Calculated properties

We ran rev-vdW-DF2 on Cl substituting for S in Hf2SSe2Te in P3m1 (11.1% Cl) (remark: doubtful) and found that its N(E) within ~0.4 eV of EF is 0.210 states/eV per atom.

When a nitrogen dopant on an oxygen site (NO) (site 1 of 4) in Cd1 Cu1 Mg4 O6 in No. 10 (N doping level: 4.17%) is calculated with PW91 (remark: doubtful), the total spin magnetic moment of the cell is 5 μB.

We ran HSEsol on a manganese dopant on a zinc site (MnZn) in Cu1 O2 Zn1 in No. 115 (substitution level 1/8) and found that its total spin magnetic moment of the cell is 7 μB and its maximum local spin moment is 1.696 μB.

We ran PET-OMat-S (machine-learned potential) on Fe1 Mn1 Ni2 in No. 119 and found that its heat of formation is -0.01 eV atom⁻¹.